crystal, system, functional, remark, result
co-substituted antipolar Pbca-Hf0.5Zr0.5O2 with Gd at a cation fraction of 3.12% and F at an anion fraction of 1.56%, "stress-free, Zr16Hf15GdO63F SQS supercell, one configuration", r2SCAN+rVV10, -, "effective coordination number of gadolinium 7.0; d_mean(Gd), bond length 2.277 angstrom; effective coordination number of hafnium 6.9; d_mean(Hf), bond length 2.135 angstrom; effective coordination number of zirconium 6.8; d_mean(Zr), bond length 2.150 angstrom"
t-phase Hf0.5Zr0.5O2 (P42/nmc) doped with 6.25% Gd (cation-site basis) and 3.12% F (anion-site basis), "stress-free, Hf15Zr15Gd2O62F2 SQS supercell, one configuration", r2SCAN+rVV10, -, "effective coordination number of gadolinium 7.6; d_mean(Gd), bond length 2.329 angstrom; effective coordination number of hafnium 6.4; d_mean(Hf), bond length 2.128 angstrom; effective coordination number of zirconium 6.8; d_mean(Zr), bond length 2.158 angstrom"
"tetragonal (P42/nmc) HfO2 co-doped with Gd on 12.5% and Ge on 6.25% of the cation sites, with compensating vacancies on 3.12% of the O sites", "stress-free, Hf26Gd4Ge2O62 SQS supercell, one configuration", r2SCAN+rVV10, "the tetragonal cell is distorted, and is tetragonal only on average", "effective coordination number of gadolinium 7.6; d_mean(Gd), bond length 2.355 angstrom; effective coordination number of hafnium 6.6; d_mean(Hf), bond length 2.134 angstrom; effective coordination number of germanium 4.0; d_mean(Ge), bond length 1.786 angstrom"
polar Pca2₁ phase of ZrO2 with 6.25 cat.% Gd and compensating vacancies on 1.56% of O sites, "lattice-matched to the polar phase's (001) plane under -1% biaxial strain, own minimum-energy orientation, cation disorder from a single Zr30Gd2O63 SQS", r2SCAN+rVV10, -, "effective coordination number of gadolinium 6.9; d_mean(Gd), bond length 2.317 angstrom; effective coordination number of zirconium 6.6; d_mean(Zr), bond length 2.136 angstrom; effective coordination number of oxygen 3.4; d_mean(O), bond length 2.141 angstrom"
tetragonal (P42/nmc) ZrO2 with Gd on 3.12% of the cation sites and Ta on 3.12% of the cation sites, "stress-free, one quasi-random Zr30GdTaO64 cell", r2SCAN+rVV10, -, "effective coordination number of gadolinium 7.7; d_mean(Gd), bond length 2.325 angstrom; effective coordination number of zirconium 6.7; d_mean(Zr), bond length 2.155 angstrom; effective coordination number of tantalum 4.4; d_mean(Ta), bond length 1.935 angstrom"
"polar orthorhombic (Pca21) HfO2 with Gd on 12.5% of the cation sites, Si on 6.25% of the cation sites and compensating vacancies on 3.12% of the O sites", "stress-free, one quasi-random Hf26Gd4Si2O62 cell", r2SCAN+rVV10, the polar phase is strongly distorted, "effective coordination number of gadolinium 6.8; d_mean(Gd), bond length 2.317 angstrom; effective coordination number of hafnium 6.2; d_mean(Hf), bond length 2.113 angstrom; effective coordination number of silicon 4.0; d_mean(Si), bond length 1.661 angstrom"
monoclinic P21/c HfO2 with 6.25% cation-site Gd doping and 1.56% of O sites vacant for charge compensation, "lattice-matched to the polar phase's (111) plane under 0% biaxial strain, own minimum-energy orientation, cation disorder from a single Hf30Gd2O63 SQS", r2SCAN+rVV10, the monoclinic phase is strongly distorted, "effective coordination number of gadolinium 6.6; d_mean(Gd), bond length 2.315 angstrom; effective coordination number of hafnium 6.2; d_mean(Hf), bond length 2.115 angstrom; effective coordination number of oxygen 3.2; d_mean(O), bond length 2.125 angstrom"
"P21/c Hf0.5Zr0.5O2 co-doped with 6.25% Gd and 3.12% Ce on the cation sublattice, charge-compensated by vacancies on 1.56% of O sites", "stress-free, Zr15Hf14Gd2CeO63 SQS supercell, one configuration", r2SCAN+rVV10, -, "effective coordination number of gadolinium 6.7; d_mean(Gd), bond length 2.291 angstrom; effective coordination number of hafnium 6.5; d_mean(Hf), bond length 2.121 angstrom; effective coordination number of zirconium 6.7; d_mean(Zr), bond length 2.144 angstrom"
gadolinium- and germanium-doped Pca2_1 Hf0.5Zr0.5O2 with the two dopants on 6.25% and 3.12% of the cation sites respectively and 1.56% of the O sites vacant for charge compensation, "stress-free, Zr15Hf14Gd2GeO63 SQS supercell, one configuration", r2SCAN+rVV10, -, "effective coordination number of gadolinium 6.8; d_mean(Gd), bond length 2.295 angstrom; effective coordination number of hafnium 6.6; d_mean(Hf), bond length 2.128 angstrom; effective coordination number of zirconium 6.6; d_mean(Zr), bond length 2.141 angstrom"